Simulation summary

C₁₂H₉F₆N₄P [P2₁]; r2SCAN+rVV10; effective hole mass parallel to b: 9.3 mₑ; hole effective mass at 3° from the a axis: 50 mₑ
Li₂CaZrCl₈ [P-1]; r2SCAN+rVV10; hole effective mass mh* at 11° to the [110] axis: 2.9 mₑ; hole effective mass mh* at 16° to the [1−10] axis: 6.7 mₑ; mh at 11° to the (001) plane normal: 15 mₑ
Rb₂Y₂PaS₆ [C2/m]; r2SCAN+rVV10; hole effective mass at 2° from the a axis: 30 mₑ
FrCuF₅ [Immm]; r2SCAN; hole effective mass along a: 0.20 mₑ; effective hole mass along the crystallographic c axis: 14 mₑ; effective hole mass parallel to b: 24 mₑ
SrCeV2O8 [I-4m2]; r2SCAN; ab-plane hole mass: 3.3 mₑ; effective hole mass along the crystallographic c axis: 6.0 mₑ
RbTlRhCl6 [P312]; r2SCAN+rVV10; ab-plane hole mass: 39 mₑ
Na₂SrThF₈ [I-4m2]; r2SCAN; ab-plane hole mass: 4.8 mₑ; effective hole mass along the crystallographic c axis: 4.4 mₑ
C₁₃H₁₁N₃O₅ [P2₁]; r2SCAN+rVV10; hole effective mass at 2° from the a axis: 11 mₑ